{"compound": "Q³ α-cristobalite SiO2(101) surface (4.9 SiOH nm⁻²)", "system": "band of the bend of OH bonded to Hf and Si (one mode per cell) at the reacting site before the step O-HfBr3* + H2S → O-HfBr2(SH)* + HBr (earlier: HfBr4 binds at O-H and loses Br as HBr), A_cell = 1.6 nm²", "method": "GGA-PBEsol", "remark": "not checked against measurements; rough, from few k-points", "infrared intensity (per cell, summed over both in-plane directions) [km/mol]": 97}